Calculated properties

## AsSc₃Se₂ (Immm)
DFT-r2SCAN results
minimum plasma frequency over all directions: 3.87 eV
largest principal value of the plasma frequency tensor: 5.20 eV
ω_p,a: 4.54 eV
plasma frequency along the b axis: 5.20 eV
c-axis plasma frequency: 3.87 eV
RMS Fermi velocity v_F,rms: 5.74 10⁵ m/s

## Ta6Mo (C2/m)
DFT-r2SCAN results
minimum plasma frequency over all directions: 5.15 eV
largest principal value of the plasma frequency tensor: 7.60 eV
ω_p,a: 5.30 eV
plasma frequency along the b axis: 7.60 eV
c-axis plasma frequency: 6.02 eV
RMS Fermi velocity v_F,rms: 5.08 10⁵ m/s

## AsTeTi (Immm)
r2SCAN+rVV10 results
minimum plasma frequency over all directions: 1.22 eV
largest principal value of the plasma frequency tensor: 1.90 eV
ω_p,a: 1.90 eV
plasma frequency along the b axis: 1.22 eV
c-axis plasma frequency: 1.52 eV
RMS Fermi velocity v_F,rms: 4.27 10⁵ m/s

## AuZr₂ (I4/mmm)
DFT-r2SCAN results
minimum plasma frequency over all directions: 3.55 eV
largest principal value of the plasma frequency tensor: 3.72 eV
ω_p,a: 3.72 eV
plasma frequency along the b axis: 3.72 eV
c-axis plasma frequency: 3.55 eV
RMS Fermi velocity v_F,rms: 5.17 10⁵ m/s

## MAB phase manganese aluminum boride
DFT-r2SCAN results
minimum plasma frequency over all directions: 3.48 eV
largest principal value of the plasma frequency tensor: 3.95 eV
ω_p,a: 3.95 eV
plasma frequency along the b axis: 3.76 eV
c-axis plasma frequency: 3.48 eV
RMS Fermi velocity v_F,rms: 3.78 10⁵ m/s

## N₃OTi₃ (I-43m)
DFT-r2SCAN results
minimum plasma frequency over all directions: 2.07 eV
largest principal value of the plasma frequency tensor: 2.07 eV
ω_p,a: 2.07 eV
plasma frequency along the b axis: 2.07 eV
c-axis plasma frequency: 2.07 eV
RMS Fermi velocity v_F,rms: 2.96 10⁵ m/s

## Bi₃O₃S (R-3)
DFT-r2SCAN results
minimum plasma frequency over all directions: 1.56 eV
largest principal value of the plasma frequency tensor: 1.84 eV
ω_p,a: 1.84 eV
plasma frequency along the b axis: 1.84 eV
c-axis plasma frequency: 1.56 eV
RMS Fermi velocity v_F,rms: 3.03 10⁵ m/s

## Zr5BSb3 (P63/mcm)
DFT-r2SCAN results
minimum plasma frequency over all directions: 2.25 eV
largest principal value of the plasma frequency tensor: 2.75 eV
ω_p,a: 2.25 eV
plasma frequency along the b axis: 2.25 eV
c-axis plasma frequency: 2.75 eV
RMS Fermi velocity v_F,rms: 3.86 10⁵ m/s